formula, space group, case, theory, remark, result
ordered Rb1.5K0.5S, P-4m2, "Bi_S, 1/8 substitution", GGA-PBEsol, -, net spin moment of the cell 1 μB; largest spin moment on one atom 0.563 μB
rocksalt NpN, -, "neutral V_Np, periodic cell with 32 atoms", OFR2, doubtful, net spin moment of the cell 42.34 μB